Simulation summary

| Compound | System | Theory | Remark | Initial-state zinc 1s core-electron binding energy minus its mean value in the film without defects [eV] | Initial-state Zn 1s core-level shift (CLS) from the same atom's binding energy in the pristine structure [eV] |
|---|---|---|---|---|---|
| amorphous oxide of In and Zn in the atomic ratio 1:5 | Zn atom (bonded to 4 O; 3.49 Å from the defect) at interstitial H (charge -1; as H on metal; nearest metals Zn at 1.7 Å, Zn at 1.7 Å, Zn at 2.1 Å, Zn at 2.6 Å and In at 3.1 Å) | r²SCAN | not checked against measurements; a learned potential made the glass; usually not the lowest form at this charge; without the cell's charged background, about 0.2 eV higher per unit of positive charge; with the core hole its sign may differ | -0.11 | 0.00 |
| amorphous oxide of Ga and Zn in the atomic ratio 1:2 | Zn atom (bonded to 4 O; to 5 O without the defect; 2.66 Å from the defect) at an O vacancy (charge +2; the missing O was bonded to 1 Ga and 3 Zn; nearest metals Zn at 2.1 Å, Ga at 2.3 Å, Zn at 2.5 Å, Zn at 2.7 Å and Zn at 2.9 Å) | r²SCAN | not checked against measurements; a learned potential made the glass; includes a lasting rearrangement of the glass; without the cell's charged background, about 0.2 eV higher per unit of positive charge; with the core hole its sign may differ | 0.44 | 0.56 |
| amorphous Ga-Zn oxide (Ga:Zn = 1:5) | Zn atom (bonded to 3 O; to 4 O without the defect; 3.58 Å from the defect) at an O vacancy holding one H (charge -1; as H on metal; the missing O was bonded to 1 Ga and 3 Zn; nearest metals Zn at 1.6 Å, Zn at 2.2 Å, Zn at 2.2 Å, Ga at 2.3 Å and Zn at 3.3 Å) | r²SCAN | not checked against measurements; a learned potential made the glass; it may ionize in a larger cell; metals trap two of the electrons, and in HSE06 such forms are almost never as stable as charge +1; without the cell's charged background, about 0.2 eV higher per unit of positive charge; with the core hole its sign may differ | 0.55 | -0.25 |
| amorphous oxide of In and Zn in the atomic ratio 1:2 | Zn atom (bonded to 4 O; 3.10 Å from the defect) at interstitial H (charge -1; as a hydroxyl; nearest metals Zn at 2.5 Å, In at 2.8 Å, Zn at 2.9 Å, Zn at 3.1 Å and In at 3.1 Å) | r²SCAN | not checked against measurements; a learned potential made the glass; it may ionize in a larger cell; metals trap two of the electrons, and in HSE06 such forms are almost never as stable as charge +1; without the cell's charged background, about 0.2 eV higher per unit of positive charge; with the core hole its sign may differ | -0.03 | 0.41 |
| amorphous mixed oxide of indium, gallium and zinc in the atomic proportions 2:1:3 | Zn atom (bonded to 3 O; to 4 O without the defect; 1.98 Å from the defect) at an O vacancy holding one H (charge -1; as H on metal; the missing O was bonded to 1 In and 3 Zn; nearest metals In at 1.6 Å, Zn at 2.0 Å, Zn at 2.0 Å, Zn at 2.2 Å and Zn at 3.1 Å) | r²SCAN | not checked against measurements; a learned potential made the glass; it may ionize in a larger cell; metals trap two of the electrons, and in HSE06 such forms are almost never as stable as charge +1; without the cell's charged background, about 0.2 eV higher per unit of positive charge; with the core hole its sign may differ | 0.29 | 0.71 |
| amorphous oxide of In and Zn in the atomic ratio 2:1 | Zn atom (bonded to 4 O; 3.30 Å from the defect) at interstitial H (charge -1; as H on metal; nearest metals Zn at 1.7 Å, In at 1.9 Å, In at 2.7 Å, In at 3.1 Å and In at 3.2 Å) | r²SCAN | not checked against measurements; a learned potential made the glass; usually not the lowest form at this charge; without the cell's charged background, about 0.2 eV higher per unit of positive charge; with the core hole its sign may differ | 0.19 | 0.03 |
| amorphous oxide of In and Zn in the atomic ratio 1:3 | Zn atom (bonded to 3 O and 1 H; to 5 O without the defect; 1.70 Å from the defect) at an O vacancy with one H 2.5 Å away (charge -1; as H on metal; the missing O was bonded to 1 In and 3 Zn; the metals nearest to the vacant site are Zn at 1.5 Å, Zn at 1.7 Å, In at 2.1 Å, Zn at 2.1 Å and Zn at 3.1 Å) | r²SCAN | not checked against measurements; a learned potential made the glass; it may ionize in a larger cell; metals trap two of the electrons, and in HSE06 such forms are almost never as stable as charge +1; without the cell's charged background, about 0.2 eV higher per unit of positive charge; with the core hole its sign may differ | 0.50 | 0.14 |
| amorphous In-Ga-Zn oxide (In:Ga:Zn = 5:1:6) | Zn atom (bonded to 5 O; 3.98 Å from the defect) at an O vacancy holding two H (charge 0; as one H on metal and a hydroxyl; the missing O was bonded to 2 In and 1 Ga; nearest metals Ga at 1.9 Å, In at 2.3 Å, In at 2.5 Å, Zn at 3.2 Å and Zn at 3.8 Å) | r²SCAN | not checked against measurements; a learned potential made the glass; it may ionize in a larger cell; with the core hole its sign may differ | 0.12 | 0.07 |
| amorphous mixed oxide of indium, gallium and zinc in the atomic proportions 1:3:2 | Zn atom (bonded to 5 O; 3.90 Å from the defect) at an O vacancy with one H 3.6 Å away (charge -1; as H on metal; the missing O was bonded to 1 Ga and 3 Zn; the metals nearest to the vacant site are Zn at 1.2 Å, Ga at 1.6 Å, Zn at 2.4 Å, Ga at 3.0 Å and Ga at 3.5 Å) | r²SCAN | not checked against measurements; a learned potential made the glass; metals trap two of the electrons, and in HSE06 such forms are almost never as stable as charge +1; without the cell's charged background, about 0.2 eV higher per unit of positive charge; with the core hole its sign may differ | 0.27 | 0.13 |